solid Nd(C5H4SiMe3)3 (C5H4SiMe3 has SMILES C[Si](C)(C)c1cc[cH-]c1), molecular crystal, space group Pbca, 8 formula units per primitive cell by rev-vdW-DF2 (remark: this method missed its lab check on differences between like compounds; this functional's sublimation energies depend on the pseudopotentials) -> static sublimation energy (no vibrations) 153.0 kJ/mol, sublimation enthalpy at 298 K (estimated as the static energy minus 2RT) 148.0 kJ/mol, energy to separate the crystal into unrelaxed molecules 165.5 kJ/mol, energy change of a free molecule on relaxing from its shape in the crystal -12.5 kJ/mol